First-principles data

r2SCAN+rVV10 run on Zr(0001)/fluorite-structured CaF2(110) stack finished: interface distance d_int = 2.44 angstrom
r2SCAN+rVV10 run on Ni(001)/TiO2-ended cubic perovskite-structured SrTiO3(001) stack finished: interface distance d_int = 1.87 angstrom
r2SCAN+rVV10 run on Ir(001)/X1 oxyorthosilicate-structured La2SiO5(−101) stack finished: interface distance d_int = 1.63 angstrom
r2SCAN+rVV10 run on Nb(110)/orthorhombic perovskite-structured NaTaO3(001) stack finished: interface distance d_int = 1.30 angstrom
r2SCAN+rVV10 run on Mo(110)/spinel-structured MgGa2O4(001) stack finished: interface distance d_int = 1.83 angstrom
r2SCAN+rVV10 run on TiAl(101)/HfO2(001) (baddeleyite type) stack finished: interface distance d_int = 1.41 angstrom
r2SCAN+rVV10 run on Rh(001) on YPO4(100) (zircon structure) finished: interface distance d_int = 2.00 angstrom
r2SCAN+rVV10 run on Pd(111)/HfO2(210) (polar orthorhombic hafnia type) stack finished: interface distance d_int = 1.91 angstrom
r2SCAN+rVV10 run on Nb(110)/ZrO2(−111) (baddeleyite type) stack finished: interface distance d_int = 1.48 angstrom